Calculated properties

We ran r²SCAN on r²SCAN+rVV10 geometries on a free-standing (-101) slab of monoclinic (P21/c) ZrO2 with 8 cation layers (3 HF adsorbed on each surface per 35 Å² cell) (remark: not checked against measurements; sensitive to the arrangement of H) and found that its absolute electrostatic potential energy difference between the vacuum regions on either side of the slab is 0.00 eV.
When a free-standing (010) slab of monoclinic (P21/c) Hf0.5Zr0.5O2 with 6 cation layers (Hf and Zr on alternating planes, each surface covered with 1 HCl per 27 Å² cell) is calculated with PBEsol on r²SCAN+rVV10 geometries (remark: not checked against measurements; sensitive to the arrangement of H), the absolute electrostatic potential energy difference between the vacuum regions on either side of the slab is 0.02 eV.
We ran r²SCAN on r²SCAN+rVV10 geometries on a free-standing (001) film of 6 cation layers cut from monoclinic (P21/c) HfO2 (with 1 HCl taken up on each face per 26 Å² cell) (remark: not checked against measurements; sensitive to the arrangement of H) and found that its absolute electrostatic potential energy difference between the vacuum regions on either side of the slab is 0.00 eV.